Crystal; Case; Functional; Remark; Mean Born effective charge of Hf [e]; Mean Born effective charge of Zr [e]; Mean Born effective charge of O [e]; Mean Born effective charge of N [e]
nitrogen-doped Hf0.5Zr0.5O2, monoclinic P21/c polymorph, 3.12% anion-site substitution, 1.56% of O sites vacant as compensation; εxx = εyy = -2% referred to the polar phase's (111) plane, this phase's own lowest-energy orientation, one SQS realization, Hf16Zr16O61N2; r²SCAN+rVV10; the monoclinic phase is strongly distorted; 5.17; 5.26; -2.63; -3.20